* H2PO4⁻ attack on cluster-modeled low-k organosilicate (Si(OSiH3)(CH3)2-OSiH3) in water with Si-O bond rupture, associative pathway, 3 additional explicit waters, etchant concentration 1 mol/L: ωB97M-V/SMD//B3LYP-D4 (remark: this method missed its lab check) gas-phase electronic energy component of the Gibbs free energy of activation at 25 °C -112.1 kJ/mol, continuum solvation contribution to ΔG‡ at 25 °C 138.0 kJ/mol, zero-point vibrational energy (ZPVE) contribution to the Gibbs energy of activation at 25 °C 2.4 kJ/mol, thermal enthalpy correction to ΔG‡ (excluding ZPE) at 25 °C -1.9 kJ/mol, entropic barrier −TΔS‡ at 25 °C 60.3 kJ/mol
* 3C-silicon carbide (F-43m, cubic), tungsten substituting for silicon, 3C polytype, charge +1, spin 1/2, about D2d symmetry, nucleus: Si with 4 C at 1.88 to 1.89 Å, 6.18 Å from the atom with the most spin, mean of 8 alike: PBEsol on HSE06 geometries (remark: not a gapped ground state in this method; the isotropic part lacks core polarization) Si-29 contact hyperfine constant -2.15 MHz, anisotropic ²⁹Si hyperfine constant b (A∥ = a + 2b) -0.17 MHz
* SiH2Cl2 adsorbed on Si-terminated MnP-type RhSi(011) (axes b < a < c) precovered with 4.4 CH2CHCH2 per nm², 1.58 nm² cell: r2SCAN+rVV10//rev-vdW-DF2 (remark: the same calculation in rev-vdW-DF2 missed its lab check on clean surfaces) adsorption energy, with more negative values meaning stronger binding -0.38 eV
* HfF4(-111) surface, reaction Hf(acac)* + F* + Hacac(g) → Hf(acac)2* + HF(g) at a top Hf atom (originally bonded to 6 F), surface unit cell of 1.78 nm²: HSE06-D3(BJ)//r2SCAN+rVV10 (remark: not checked against measurements) reaction energy ΔE for taking up the ligand -0.50 eV
* indium zinc oxide (amorphous, 1 In per 5 Zn), O atom (bonded to 4 Zn; 3.06 Å from the defect) at an O vacancy holding one H (charge -1; as H on metal; the missing O was bonded to 2 In and 2 Zn; nearest metals Zn at 1.8 Å, In at 2.3 Å, In at 2.4 Å, Zn at 2.7 Å and Zn at 3.6 Å): HSE06 on r2SCAN geometries (remark: such values missed their lab check; a learned potential made the glass; it may ionize in a larger cell; metals trap two of the electrons, and in HSE06 such forms are almost never as stable as charge +1) C_Q(¹⁷O) -2.35 MHz
* adsorbate-free Si(100) with buckled Si-Si dimers in a p(2×2) arrangement, Ru atom (in O4Ru; bonded to 4 O) of reacted RuO4 (inserted into a surface Si-Si bond), areal coverage of 0.85 per square nanometer: PBEsol ΔSCF on r2SCAN+rVV10 geometries (remark: its lab check passed, but had no case like this; its calibration, in a metal, may not carry over; other products may be lower; less sure, as electrons probably drifted into a level that the hole pulls down; about the mean of a spin-split line; less sure for a transition metal in a compound) Ru 3d5/2 binding energy (referenced to the vacuum level of the adsorbate-free surface, calibrated to one measured line) 285.42 eV
* gallium zinc oxide (amorphous, 5 Ga per 1 Zn), Ga atom (bonded to 5 O; 3.97 Å from the defect) at an O vacancy (charge +2; the missing O was bonded to 3 Ga; nearest metals Ga at 1.9 Å, Ga at 2.6 Å, Ga at 2.8 Å, Ga at 3.0 Å and Ga at 3.0 Å): LAK on r2SCAN geometries (remark: such values missed their lab check; a learned potential made the glass; includes a lasting rearrangement of the glass) nuclear quadrupole coupling constant C_Q of ⁷¹Ga -16.0 MHz
* wurtzite BeO (P63mc), C on Be's site, charge -2, C relaxed off the site, like an interstitial beside a vacancy: DFT (r2SCAN) C–O distance for the 3rd nearest O atom among the neighbors of C and of its initial site 3.03 Å, C–O bond-stretching force constant (3rd closest O atom among the neighbours of C and of its original site) 0.0 eV/Å², 4th shortest C···O contact distance among O atoms adjacent to C or to its initial position 3.17 Å, stretching constant k(C–O) for the 4th nearest O among atoms neighboring C or its starting site -0.3 eV/Å²